Compound; Symmetry; Functional; Electron λ_mfp(300 K) [nm]
Pd5InGe; P4/mmm; phonons alone in PBEsol, at 300 K; 19.7
hexagonal TaP; P6̄m2, no. 187; phonons alone in PBEsol, at 300 K; 29.8